| Crystal | Case | Theory | Remark | Result |
|---|---|---|---|---|
| gaseous MnCp(CO)2(NH3) | name: amminedicarbonyl(cyclopentadienyl)manganese | ωB97M-V//ωB97X-D3(BJ) | - | ΔE_relax (cation, neutral geometry → cation geometry) -0.35 eV |
| gaseous AlMe2(hmds) | name: (bis(trimethylsilyl)amido)dimethylaluminium | ωB97M-V//ωB97X-D3(BJ) | - | ΔE_relax (cation, neutral geometry → cation geometry) -0.53 eV |
| gaseous Mn2(CO)10 | name: dimanganese decacarbonyl | ωB97M-V//ωB97X-D3(BJ) | - | ΔE_relax (cation, neutral geometry → cation geometry) -0.41 eV |
| gaseous Mg(SiMe3)Cl | name: chloro(trimethylsilyl)magnesium | ωB97M-V//ωB97X-D3(BJ) | - | ΔE_relax (cation, neutral geometry → cation geometry) -0.62 eV |
| gaseous RhCp(NCMe) | name: (acetonitrile)(cyclopentadienyl)rhodium | ωB97M-V//ωB97X-D3(BJ) | - | energy of the optimised, rearranged cation relative to the vertically ionised molecule -1.65 eV; ΔE for anion relaxation from the neutral equilibrium structure -0.36 eV |
| gaseous Mn(SiH3)(CO)5 | name: pentacarbonyl(silyl)manganese | ωB97M-V//ωB97X-D3(BJ) | - | ΔE_relax (cation, neutral geometry → cation geometry) -0.45 eV |
| gaseous YCl3(py) | name: trichloro(pyridine)yttrium | ωB97M-V//ωB97X-D3(BJ) | - | ΔE_relax (cation, neutral geometry → cation geometry) -1.05 eV; ΔE for anion relaxation from the neutral equilibrium structure -0.44 eV |
| gaseous Hf(NiPr2)(OMe)3 | name: (diisopropylamido)trimethoxohafnium | ωB97M-V//ωB97X-D3(BJ) | - | ΔE_relax (cation, neutral geometry → cation geometry) -0.56 eV |
| gaseous Fe(acac)3 | name: tris(acetylacetonato)iron | ωB97M-V//ωB97X-D3(BJ) | a ground state's spin is unsure; spin-contaminated | ΔE_relax (cation, neutral geometry → cation geometry) -0.43 eV |